Computed values

Within rev-vdW-DF2, NH2NH on chd-precovered Ru(0001) (1.3 chd/nm²) (1.59 nm² cell, chd: 1,3-cyclohexadiene) (remark: the search may have missed a lower arrangement of the layer) is found to have an adsorbate net charge from Bader charge analysis of -0.30 e, an adsorption-induced work function change of -0.46 eV and an upper end of the adsorbate's harmonic vibrational spectrum of 3347 1/cm.
MoOCl3 adsorbed on Mo(110) precovered with 8.0 Cl per nm² (1.12 nm² cell) was studied in rev-vdW-DF2 (remark: the layer rearranges into a higher form than its reference, and a lower one may exist), where its adsorbate net charge from Bader charge analysis equals -1.36 e, its adsorption-induced work function change equals 0.76 eV and its upper end of the adsorbate's harmonic vibrational spectrum equals 599 1/cm.
Within rev-vdW-DF2, Ir(cod)Cp adsorbed on Ir(211) precovered with 7.7 NH per nm² (1.82 nm² cell, cod: 1,5-cyclooctadiene) is found to have an adsorbate net charge from Bader charge analysis of 0.03 e, an adsorption-induced work function change of -0.13 eV and an upper end of the adsorbate's harmonic vibrational spectrum of 3095 1/cm.